{"formula": "Ti2PaNa3S6", "sg": "C2/m, #12", "xc": "DFT-r2SCAN", "sizes of spin moments (with spin-orbit coupling, Pa) [μB]": 0.38, "sizes of spin moments (with spin-orbit coupling, Ti) [μB]": 1.11}
{"formula": "KIF2", "sg": "R-3m, #166", "xc": "r2SCAN shifted to the HSE06 gap", "refractive index at 589 nm (across c)": 1.53, "refractive index at 589 nm (along c)": 1.80}
{"formula": "Zn3MgK2F12", "sg": "R-3m, #166", "xc": "DFT-r2SCAN", "mean Bader basin volume (K) [Å³]": 23.2, "mean Bader basin volume (Mg) [Å³]": 4.4, "mean Bader basin volume (Zn) [Å³]": 7.5, "mean Bader basin volume (F) [Å³]": 15.2}
{"formula": "Zr8Sc", "sg": "I4/mmm, #139", "xc": "DFT-r2SCAN", "resistivity times mean free path along worst axis [×10⁻¹⁶ Ω m²]": 9.70}
{"formula": "Pt4Ni3B2", "sg": "C2/m, #12", "xc": "DFT-r2SCAN", "width of hyperbolic range [eV]": 0.00, "mean interband ε2 from 800 to 2500 nm": 54}
{"formula": "BiCaNaBr6", "sg": "P-31c, #163", "xc": "r2SCAN+rVV10", "mean electron effective mass [electron masses]": 2.50}
{"formula": "AlZn2Mg6", "sg": "Immm, #71", "xc": "DFT-r2SCAN", "states at the Fermi level per eV per atom of its element (Zn 3d)": 0.005, "states at the Fermi level per eV per atom of its element (Al 3p)": 0.44}
{"formula": "LiSn(PO4)(OH)", "sg": "P-1", "xc": "r2SCAN + SOC", "valence spin splitting [meV]": 0.00, "valence spin splitting coefficient α [eV Å]": 0.00, "conduction spin splitting [meV]": 0.00, "conduction spin splitting coefficient α [eV Å]": 0.00}
{"formula": "AlAu3Ca3", "sg": "C2/m, #12", "xc": "DFT-r2SCAN", "permittivity at 633 nm (ε1)": -9.6, "permittivity at 633 nm (ε2)": 10}
{"formula": "ZnInCrS4", "sg": "Imma", "xc": "DFT-r2SCAN", "quadrupole coupling size (In) [MHz]": 57.5, "highest NQR line (In) [MHz]": 9.58, "field gradient Vzz (Cr) [×10²¹ V/m²]": -1.00, "field gradient's asymmetry (Cr)": 0.58, "quadrupole coupling size (Cr) [MHz]": 3.62, "highest NQR line (Cr) [MHz]": 1.91}
{"formula": "Sc3Se4", "sg": "Cmmm", "xc": "DFT-r2SCAN", "plasma frequency [eV]": 3.44, "rms Fermi velocity [×10⁵ m/s]": 5.98, "resistivity times mean free path [×10⁻¹⁶ Ω m²]": 25.1, "lowest plasma frequency [eV]": 3.12, "highest plasma frequency [eV]": 3.63, "resistivity times mean free path along best axis [×10⁻¹⁶ Ω m²]": 23.1}
{"formula": "RbCsSiSe2S", "sg": "C2/m, #12", "xc": "r2SCAN + SOC", "valence spin splitting [meV]": 0.00, "valence spin splitting coefficient α [eV Å]": 0.00, "conduction spin splitting [meV]": 0.00, "conduction spin splitting coefficient α [eV Å]": 0.00}
{"formula": "In2IrMg8", "sg": "Immm, #71", "xc": "DFT-r2SCAN", "mean Bader charge (Mg) [e]": 1.44, "mean Bader charge (Ir) [e]": -5.53, "mean Bader charge (In) [e]": -2.99}
{"formula": "MgAc6Ge2S14", "sg": "P3, #143", "xc": "r2SCAN+rVV10", "nearest neighbours (Ge–S) [Å]": 2.18, "nearest neighbours (Mg–S) [Å]": 2.66, "nearest neighbours (Ac–S) [Å]": 2.96}
{"formula": "SnCa8Ge2", "sg": "C2/m, #12", "xc": "DFT-r2SCAN", "net magnetic moment [μB per atom]": 0.1}
{"formula": "Ga4Cu3Ca2Si", "sg": "P-4m2, #115", "xc": "DFT-r2SCAN", "permittivity at 633 nm (ε1)": -1.6, "permittivity at 633 nm (ε2)": 16}
{"formula": "MnTlSe2", "sg": "R-3m, #166", "xc": "DFT-r2SCAN", "states at the Fermi level [per eV per atom]": 0.32}
{"formula": "Sn2Sc5Sb2", "sg": "Cmce, #64", "xc": "DFT-r2SCAN", "net magnetic moment [μB per atom]": 0.1}
{"formula": "La6Bi2Sb3Te", "sg": "C2/m", "xc": "r2SCAN+rVV10", "mean Bader charge (La) [e]": 1.57, "mean Bader charge (Bi) [e]": -1.56, "mean Bader charge (Sb) [e]": -1.65, "mean Bader charge (Te) [e]": -1.35}
{"formula": "SnAl3Ag12", "sg": "P4/mmm, #123", "xc": "DFT-r2SCAN", "unscreened plasma energy of free electrons [eV]": 7.48, "least unscreened plasma energy over polarisations [eV]": 7.06, "plasmonic quality −ε1/ε2 at 633 nm": 2.0, "sunlight absorbed by an opaque piece [%]": 19, "daylight through a 10 nm film [%]": 38, "width of hyperbolic range [eV]": 0.00}
{"formula": "RuZrSc3", "sg": "C2/m, #12", "xc": "DFT-r2SCAN", "elastic constant (C44) [GPa]": 42.6, "elastic constant (C55) [GPa]": 38.9, "elastic constant (C66) [GPa]": 37.3, "elastic constant (C15) [GPa]": 14.0, "elastic constant (C25) [GPa]": -3.2, "elastic constant (C35) [GPa]": -4.2}
{"formula": "CuNi", "sg": "Pnma, #62", "xc": "DFT-r2SCAN", "nearest neighbours (Ni–Cu) [Å]": 2.46}
{"formula": "Al9Mn3Sr", "sg": "C2/m, #12", "xc": "DFT-r2SCAN", "states at the Fermi level [per eV per atom]": 0.38}
{"formula": "ZnAuNb4C2", "sg": "P-6m2, #187", "xc": "DFT-r2SCAN", "plasma frequency [eV]": 3.75, "rms Fermi velocity [×10⁵ m/s]": 3.90, "resistivity times mean free path [×10⁻¹⁶ Ω m²]": 14.7, "lowest plasma frequency [eV]": 3.33, "highest plasma frequency [eV]": 3.94, "resistivity times mean free path along best axis [×10⁻¹⁶ Ω m²]": 13.2}
{"formula": "InZn5", "sg": "P4/mmm, #123", "xc": "DFT-r2SCAN", "resistivity times mean free path along worst axis [×10⁻¹⁶ Ω m²]": 8.43}
{"formula": "CoCr3(PO4)6", "sg": "P1", "xc": "r2SCAN+U", "mean Bader basin volume (Co) [Å³]": 7.2, "mean Bader basin volume (Cr) [Å³]": 6.4, "mean Bader basin volume (P) [Å³]": 2.8, "mean Bader basin volume (O) [Å³]": 15.1}
{"formula": "MnKGeF5", "sg": "C2/c, #15", "xc": "r2SCAN+U shifted to the HSE06 gap", "refractive index at long wavelengths": 1.55, "electronic permittivity": 2.39, "refractive index at 589 nm": 1.57, "birefringence at long wavelengths": 0.024, "birefringence at 589 nm": 0.029, "Abbe number": 33}
{"formula": "Ga2TaHf3", "sg": "Fmm2, #42", "xc": "DFT-r2SCAN", "plasma frequency [eV]": 3.47, "rms Fermi velocity [×10⁵ m/s]": 3.63, "resistivity times mean free path [×10⁻¹⁶ Ω m²]": 16.1, "lowest plasma frequency [eV]": 3.04, "highest plasma frequency [eV]": 4.01, "resistivity times mean free path along best axis [×10⁻¹⁶ Ω m²]": 11.9}
{"formula": "RuKO4", "sg": "I4_1/a, #88", "case": "99Ru Mössbauer spectrum", "xc": "DFT-r2SCAN", "isomer shift against Ru metal (Ru) [mm/s]": 0.77, "quadrupole coupling (Ru) [mm/s]": -0.99, "field gradient Vzz (Ru) [×10²¹ V/m²]": -12.8, "field gradient's asymmetry (Ru)": 0.00}
{"formula": "NaSr2AlAs3", "sg": "C2/m", "xc": "r2SCAN+rVV10", "volume [Å³ per atom]": 26}
{"formula": "PdNb8", "sg": "I4/mmm, #139", "xc": "DFT-r2SCAN", "mean Bader basin volume (Nb) [Å³]": 17.3, "mean Bader basin volume (Pd) [Å³]": 20.4}
{"formula": "Sn3Pd4Ba2", "sg": "Cmce, #64", "xc": "DFT-r2SCAN", "plasma frequency [eV]": 3.09, "rms Fermi velocity [×10⁵ m/s]": 3.95, "resistivity times mean free path [×10⁻¹⁶ Ω m²]": 22.5, "lowest plasma frequency [eV]": 2.65, "highest plasma frequency [eV]": 3.32, "resistivity times mean free path along best axis [×10⁻¹⁶ Ω m²]": 19.7}